Simulation summary

When substitutional Cl on the S site (site 2 of 3) in monoclinic Ta<sub>2</sub>PdS<sub>6</sub> (space group C2/m, #12) (1 out of 18) is calculated with r2SCAN+D3(BJ)-ATM, the ΔE<sub>sub</sub> is -0.02 eV.
We ran DFT (PBEsol) on neutral Si on the Al site in a sheet of AlPSiS (48 atoms per supercell, pure elements as reference) and found that its E<sub>f</sub> is 2.31 eV.
We ran DFT (r2SCAN) on rhombohedral CdAl<sub>4</sub>Sb<sub>4</sub>S (space group R3m, #160) and found that its lattice constant a is 4.345 angstrom and its cell length c is 52.73 angstrom.
We ran r2SCAN+SOC on hexagonal SrAuP(11-20) surface (space group P-6m2, #187) (8.6 Å thick film) (remark: doubtful: it includes the strain energy of another functional's geometry) and found that its specific surface energy is 0.87 J m⁻².
When a film, in (010) orientation, of MnCr<sub>2</sub>TaO<sub>8</sub> (film thickness ~10 Å, plane indexed on the ordered lattice, Se replacing the outermost O atoms) is calculated with hybrid DFT (HSE06), the electronic density of states near the Fermi level (within about 0.2 eV) is 0.158 states/eV per atom, the spin polarisation of the electronic states near the Fermi level is 84.05 % and the max. atomic spin moment m<sub>s</sub> is 3.138 μ_B.
When substitutional Nb on the W site in triclinic K<sub>2</sub>WO<sub>3</sub>S (space group P-1, #2) (1 out of 4) is calculated with optB86b-vdW, the net μ<sub>spin</sub> per cell is 1 μ_B and the max. atomic spin moment m<sub>s</sub> is 0.335 μ_B.
When a neutral Sr vacancy in tetragonal SrAg<sub>2</sub>S<sub>2</sub> (space group I4<sub>1</sub>/amd, #141) (30 atoms per supercell, pure elements as reference) is calculated with r2SCAN+D3(BJ), the E<sub>f</sub> is 7.28 eV.
We ran hybrid DFT (HSE06) on TiPdGe (space group P63mc) and found that its electronic density of states near the Fermi level (within about 0.2 eV) is 0.225 states/eV per atom.
We ran hybrid DFT (HSE06) on substitutional In on the Nb site in cubic FeNbF<sub>6</sub> (space group Fm-3m, #225) (1 out of 4) and found that its net μ<sub>spin</sub> per cell is 14 μ_B and its max. atomic spin moment m<sub>s</sub> is 3.798 μ_B.
When an isolated sheet of rhombohedral Bi<sub>2</sub>Te<sub>3</sub> (2L) is calculated with hybrid DFT (HSE06), the calculated lowest direct band-gap energy E<sub>dir</sub> is 1.033 eV. In the lab, bulk Bi2Te3 (R-3m) shows a smallest direct gap of 0.18 eV.
When hexagonal KCrO<sub>2</sub>(11-20) surface (space group P6<sub>3</sub>/mmc, #194) (7.6 Å thick film) is calculated with r2SCAN+rVV10 (remark: not the ground state), the electron affinity χ is 1.01 eV.
When As substituting for N (site 2 of 3) in Zn3MoN4 (space group Pmn21) (1 in 16) is calculated with r2SCAN+rVV10, the calculated widest band gap in the vicinity of the Fermi level is 1.645 eV and the calculated HOMO-LUMO gap is 1.645 eV.